{"compound": "Mn3Fe3Co5Si5", "space_group": "R3m", "method": "r²SCAN", "energy of formation [eV per atom]": -0.37}
{"compound": "Mg2RhSi", "space_group": "P6_3/mmc", "method": "r²SCAN", "energy of formation [eV per atom]": -0.59}
{"compound": "SiSTe", "space_group": "P21/c", "method": "LAK", "remark": "doubtful: it includes the strain energy of another functional's geometry", "energy of formation [eV per atom]": -0.40}
{"compound": "Ti2CuAl3", "space_group": "P3m1", "method": "r2SCAN-L", "remark": "doubtful: it includes the strain energy of another functional's geometry", "energy of formation [eV per atom]": -0.16}
{"compound": "ordered In0.25Al0.75P0.25As0.75", "space_group": "R3m", "method": "GGA-PBEsol", "energy of formation [eV per atom]": -0.39}
{"compound": "Ti2WCu4Al", "space_group": "P2_1/m", "method": "HSE", "remark": "doubtful: it includes the strain energy of another functional's geometry", "energy of formation [eV per atom]": 0.01}
{"compound": "Cs2NbCl4I2", "space_group": "I4/mmm", "method": "GGA-PBEsol", "energy of formation [eV per atom]": -1.54}
{"compound": "TiPdAu", "space_group": "I4mm", "method": "PET-OMAD-S (machine-learned potential)", "energy of formation [eV per atom]": -0.63}
{"compound": "aluminum monoxycarbide", "space_group": "I-42d", "method": "HSE", "energy of formation [eV per atom]": -1.35}
{"compound": "Ta2W", "space_group": "Cmcm", "method": "r2SCAN+SOC", "remark": "doubtful: it includes the strain energy of another functional's geometry", "energy of formation [eV per atom]": -0.07}
{"compound": "Cd3S2O", "space_group": "Cc", "method": "MACE-MPA-0 (machine-learned potential)", "energy of formation [eV per atom]": -0.79}
{"compound": "Pd3B", "space_group": "P6_322", "method": "r²SCAN", "energy of formation [eV per atom]": -0.26}